Calculated properties

- LaZnIn (P63/mmc): r²SCAN largest atomic magnetic moment 0.06 μB, volume magnetization μ0M 0.02 T, modulus of the electron spin polarization P(EF) 0.0 %
- Sc3PdGa5 (P-62m), no spin: r²SCAN mean atomic volume 17.4 A^3/atom
- ZrI2 (P-3m1): r²SCAN+D3 density 6.13 g/cc, formation energy ΔEcp relative to the most competing phases 164 meV per atom, total DOS at the Fermi energy 0.55 per eV per atom
- KCuThTe3 (Cmcm): r²SCAN+rVV10 net magnetization 0.00 μB per atom